{"compound": "a-In–Ga–Zn–O with cation ratio In:Ga:Zn = 2:3:1", "system": "In atom (neighbours O at 2.08, 2.08, 2.11, 2.12 and 2.25 Å; nearest metal Ga at 3.17 Å; 4.44 Å from the defect) at an O vacancy with one H 3.4 Å away (charge 0; as H on metal; the missing O was bonded to 2 In and 2 Ga; the metals nearest to the vacant site are In at 2.2 Å, In at 2.3 Å, Zn at 2.4 Å, In at 2.7 Å and Ga at 3.2 Å)", "method": "HSE06 on r²SCAN geometries", "remark": "a learned potential made the glass; this form is never the stable one in HSE06", "net s spin on the atom (in its PAW sphere) [electrons]": 0.004, "net p spin on the atom (in its PAW sphere) [electrons]": 0.002, "net d spin on the atom (in its PAW sphere) [electrons]": 0.001}
{"compound": "low-density a-InGaZnO4 (ρ = 4.75 g/cm³)", "system": "H atom (neighbours In at 1.76 Å (which has 3 O), In at 2.37 Å (4 O); nearest O at 2.40 and 2.79 Å) at an O vacancy holding one H (charge 0; as H on metal; the missing O was bonded to 3 In; nearest metals In at 2.2 Å, In at 2.3 Å, In at 2.4 Å, Zn at 3.2 Å and In at 3.7 Å)", "method": "LAK on r²SCAN geometries", "remark": "a learned potential made the glass; it may ionize in a larger cell; this form is never the stable one in HSE06", "net s spin on the atom (in its PAW sphere) [electrons]": 0.004}
{"compound": "amorphous Ga-Zn-O with Ga:Zn = 5:1", "system": "O atom (neighbours Ga at 1.84 Å (which has 3 O), Ga at 1.87 Å (4 O), Ga at 1.94 Å (5 O); 2.93 Å from the defect) at an O vacancy with one H 2.5 Å away (charge 0; as H on metal; the missing O was bonded to 2 Ga and 1 Zn; the metals nearest to the vacant site are Ga at 1.7 Å, Ga at 1.8 Å, Zn at 2.4 Å, Ga at 2.9 Å and Ga at 3.1 Å)", "method": "DFT (r2SCAN)", "remark": "a learned potential made the glass; this form is never the stable one in HSE06", "net s spin on the atom (in its PAW sphere) [electrons]": 0.005, "net p spin on the atom (in its PAW sphere) [electrons]": 0.057}